PET-OMAD-S (machine-learned potential) run on CdP2SnS6 [R-3], sheet, 2 layers (remark: doubtful: it includes the strain energy of another functional's geometry) finished: cleavage energy = 0.0 J/m²
MACE-MPA-0+D3(BJ) (machine-learned potential) run on monoclinic AgInI₄ [P2/m, No. 10], two-dimensional structure, 1 layer finished: cleavage energy = 0.2 J/m²
PBE+D3(BJ) run on TiS2 [P-3m1], sheet, 5 layers finished: cleavage energy = 0.6 J/m²
PBE+D3(BJ) run on SnSSe [P63mc], sheet, 2 layers finished: cleavage energy = 0.4 J/m²
MACE-MPA-0+D3(BJ) (machine-learned potential) run on rhombohedral Sb2Se3 [R-3m], sheet, 2 layers finished: cleavage energy = 0.4 J/m²
r²SCAN+rVV10 run on α-SnO, two-dimensional structure, 3 layers finished: cleavage energy = 0.5 J/m²
PBE+D3(BJ) run on orthorhombic Sb₄Se₅S [Pmn2₁, No. 31], two-dimensional structure, 2 layers finished: cleavage energy = 0.5 J/m²
LDA run on trigonal In₂GaTe₄ [P3m1, No. 156], two-dimensional structure, 2 layers finished: cleavage energy = 0.3 J/m²
LDA run on monoclinic Hf₂TiS₆ [C2/m, No. 12], two-dimensional structure, 1 layer finished: cleavage energy = 0.3 J/m²
rev-vdW-DF2 run on tetragonal FeCoTe₂ [P4̄m2, No. 115], two-dimensional structure, 2 layers (remark: doubtful) finished: cleavage energy = 0.5 J/m²
PBE+D3(BJ) run on WSSe [R3m], sheet, 3 layers finished: cleavage energy = 0.7 J/m²
vdW-DF-cx run on monoclinic YBi₂SbS₆ [Cm, No. 8], two-dimensional structure, 2 layers finished: cleavage energy = 0.3 J/m²
rev-vdW-DF2 run on rhombohedral WS₂, two-dimensional structure, 5 layers finished: cleavage energy = 0.4 J/m²
PBE+D3(BJ) run on Sb4Se3Te3 [Pm], sheet, 2 layers finished: cleavage energy = 0.6 J/m²
PBE+D3(BJ) run on rhombohedral BiSbSe₂Te [R3m, No. 160], two-dimensional structure, 2 layers finished: cleavage energy = 0.5 J/m²
PET-OMat-S+D3(BJ) (machine-learned potential) run on InGaSe2 [P-3m1], sheet, 3 layers finished: cleavage energy = 0.3 J/m²